crystal; symmetry; case; functional; remark; result
a shorted capacitor of polar (Pca21) Hf0.5Zr0.5O2 (001) between Mo(110) electrodes; -; 8 cation planes thick, ordered alloy, bcc Mo strained to fit the film, abrupt single-domain model, polarization counted from cubic fluorite, with Ta in place of the metal of the electrode's first plane at its top interface, at the top electrode; RPBE on r2SCAN+rVV10 geometries; "the same calculation in r2SCAN+rVV10 missed its lab check; includes any change in the interface's bonding"; ΔΦ_B for electrons (P away from electrode − P toward electrode) 0.07 eV
GaMe3 adsorbed on AlN(0001), with three F for every four top Al atoms; -; coverage 1.00 per nm², reacted: split into GaC2H6 (on Al and F) and CH3 (on Al), 1 Ga-C bond opened; RPBE-D3//r2SCAN+rVV10; "not checked against measurements; the slab has an unscreened polarization field; other products may be lower"; E_ads for reactive adsorption from the gas phase (negative if exothermic) -2.52 eV
Cl_O defect in amorphous InGaZnO4; -; -; HSE06 (relaxed in HSE06); "a learned potential made the glass; not checked against measurements"; standard deviation over sites of the reaction energy for filling the O vacancy from ½Cl2 (charge 0 when empty, +1 when filled, Fermi level at the CBM) 0.64 eV
(0001)-oriented wurtzite-type Zn0.67Mg0.33O between N-terminated WN(0001) electrodes at zero bias; -; 8 cation planes thick, ordered alloy with zigzag chains of the rarer cation, NiAs-type WN strained to fit the film, abrupt single-domain model, planes counted from the interface that the polarization points away from; r2SCAN+rVV10; "not checked against measurements; an electrode reconstructed"; "N(E_F) in cation plane 7 0.015 per eV per cation; N(E_F) in cation plane 8 0.025 per eV per cation"
single Cd atom on S-deficient freestanding monolayer 1T-SnS2, one S atom removed from the top surface; -; -; r2SCAN+rVV10; "this method missed its lab check; may not be converged"; "energy at the penetration transition state, referenced to the free atom 0.54 eV; energy relative to bulk Cd at the transition state for passing through 1.87 eV; relative energy of the pass-through transition state (zero: adatom on pristine sheet) 0.81 eV"
one extra Ti atom in porous carbon-doped silicon oxide (SiCOH) with two methyl groups for each three Si; -; mean over cells' lowest sites; PBEsol on r2SCAN geometries; "not checked against measurements; the glass is a bond-switching model"; "charge-state transition level (2+/+) referenced to the VBM 1.90 eV; charge-state transition level (+/0) referenced to the VBM 3.12 eV"
In-Ga-Zn oxide (amorphous, 4:1:1 metal atomic ratio); -; "In atom (bonded to 5 O; 2.66 Å from the defect) at an O vacancy (charge +2; the missing O was bonded to 4 In; nearest metals In at 2.0 Å, In at 2.6 Å, In at 2.6 Å, In at 2.7 Å and In at 3.6 Å)"; HSE06 on r2SCAN geometries; "such values missed their lab check, which had only other elements; a learned potential made the glass; includes a lasting rearrangement of the glass"; C_Q(¹¹⁵In) 121 MHz
diamond cubic elemental silicon; -; complex of a substitutional As dopant and a substitutional Zn dopant, net spin 1 μB at charge 0 and 0 μB at charge -1; DD-r2SCAN; such values missed their lab check; "lattice relaxation energy in charge state 0, starting from the relaxed structure of charge state -1 0.08 eV; dimensionless Huang–Rhys coupling constant S for the defect relaxing in charge state 0 from its charge -1 geometry 3.6; effective vibrational energy ħΩ of the charge 0 state along the 0/-1 configuration coordinate 23 meV; lattice relaxation energy in charge state -1, starting from the relaxed structure of charge state 0 0.13 eV; dimensionless Huang–Rhys coupling constant S for the defect relaxing in charge state -1 from its charge 0 geometry 4.8; effective vibrational energy ħΩ of the charge -1 state along the 0/-1 configuration coordinate 27 meV"
α-cristobalite SiO2(101) with 4.9 single silanols per nm²; -; "Cl atom (in CH3Cl3Ta; bonded to Ta; accepting an H bond from O; one of 3 alike) of the adsorbed product of the step O-TaCl4* + AlMe3 → O-TaMeCl3* + AlMe2Cl (earlier: TaCl5 binds at O-H and loses Cl as HCl), coverage 0.61 per nm²"; PBEsol ΔSCF on r2SCAN+rVV10 geometries; "not checked against measurements; the product may have lower forms"; Cl 2p3/2 chemical shift referenced to gas-phase TaCl5, mean of 5 Cl bonded to Ta -0.99 eV
a-GaZnO (Ga:Zn = 5:1); -; O atom (neighbours Ga at 1.85 Å (which has 4 O), Ga at 1.87 Å (4 O), Zn at 2.00 Å (4 O)), defect-free, quenched sample 7, 1 eV broadening, energy scale calibrated to ZnO's measured peak; LAK with a full core hole on r2SCAN geometries; "not checked against measurements; a learned potential made the glass"; "σ_peak (O K-edge absorption, 1st of 2 peaks) 1.34 Mb; O K-edge absorption cross section at the 2nd of 2 peaks 0.63 Mb"
Pt; Fm-3m; free-standing 0.68 nm thick (111) film, 3 atomic layers, with 7.5 N atoms/nm² adsorbed in an ordered layer on the top face; PBEsol; the adsorbed layer is unstable against desorbing as molecules; N(E_F) per atom of the conductor 1.34 states/(eV atom)
mono-H-terminated diamond(100)-(2×1) with one H per dimer atom; -; etch step (*C)2(*CH)CH + HCl(g) → (*C)2(*CH)CCl + H2(g) (HCl replacing H), 1.01 nm² cell; HSE06-D3(BJ)//r2SCAN+rVV10; r2SCAN+rVV10 missed its lab check on barriers; "ΔE‡ relative to the adsorbed reactants 3.47 eV; transition state energy E_TS referenced to the free reactants 3.32 eV; transition-state energy relative to the adsorbed products 2.73 eV; effective barrier (largest energy rise from an earlier to a later state along the pathway, including desorption) 3.47 eV"